Simulation summary

In the lab, unstrained ZnS (zincblende, F-43m) shows an electron mass of 0.34 m_e (average mass at zone centre). cubic zinc monosulfide (+3% biaxial strain in the (001) plane) was studied in PBEsol, where its electron effective mass equals 0.16 m₀.
Zr2N2S (P-3m1) (+2% biaxial strain in the (0001) plane, other dimensions held) was studied in PBE, where its electron effective mass equals 0.46 m₀.
Within GLLB-SC, Ca2 N2 Zn1 (I4/mmm, No. 139) (+1.6% biaxial strain in the (001) plane, other dimensions held) (remark: doubtful) is found to have an electron effective mass of 0.45 m₀.
Within LDA, Al1 Ga3 P4 (I4̄2m, No. 121) (remark: doubtful) is found to have an electron effective mass of 0.35 m₀.
tetragonal germanium disulphide (I4̄2d, No. 122) was studied in PBEsol, where its electron effective mass equals 0.85 m₀.
Within PBE+D3(BJ), rocksalt barium monosulfide (Fm3̄m, No. 225) (+2% biaxial strain in the (001) plane, other dimensions held) (remark: doubtful) is found to have an electron effective mass of 0.44 m₀.
Within LDA, Al1 N3 Sc1 Y1 (P3m1, No. 156) (remark: doubtful: the gap is so narrow that the bands may be inverted) is found to have an electron effective mass of 0.27 m₀.
Within WC, magnesium monoxide (MgO) (Fm3̄m, No. 225) (-2.4% biaxial strain in the (111) plane) is found to have an electron effective mass of 0.36 m₀.
Al1 N2 Y1 (P3m1, No. 156) was studied in PBEsol, where its electron effective mass equals 0.25 m₀.
cubic perovskite cesium cadmium tribromide (Pm3̄m, No. 221) was studied in PW91, where its electron effective mass equals 0.14 m₀.
S1 Se3 Sr4 (Pm3̄m, No. 221) was studied in PBEsol, where its electron effective mass equals 0.37 m₀.
Within PBE, Al1 Ga1 P1 Sb1 (P3m1, No. 156) (remark: doubtful: the gap is so narrow that the bands may be inverted) is found to have an electron effective mass of 0.20 m₀.
Within mBJ, B2 Ga1 In1 N4 (I4̄, No. 82) is found to have an electron effective mass of 0.40 m₀.
Within PBE, Mg1 S1 Se1 Zn1 (Pmm2, No. 25) (+1.6% biaxial strain in the (010) plane) is found to have an electron effective mass of 0.18 m₀.
F3 I1 K4 (Pm3̄m, No. 221) was studied in PBE, where its electron effective mass equals 0.51 m₀.
Within PBEsol, Al2 P1 Sb1 (P4̄m2, No. 115) (+1.5% uniaxial strain along [001], other dimensions held) (remark: doubtful) is found to have an electron effective mass of 0.27 m₀.